compound & space group & theory & result \\
\hline
TaTiZr₂P₂ & Immm & isotropic Eliashberg theory in PBEsol & superconducting temperature by isotropic Eliashberg theory 0.0 K \\
PbO & Pmn2₁ & r2SCAN+rVV10, an upper bound & depth of the polar well 3.7 meV per atom; barrier to reversing the polarisation 3.7 meV per atom \\
CuPdLiGe & F-43m & anisotropic Eliashberg theory in r2SCAN & superconducting temperature by anisotropic Eliashberg theory in r2SCAN 3.1 K \\
PdK₂Br₂F₂ & Cm & HSE06 hybrid DFT & theoretical least direct gap 2.73 eV \\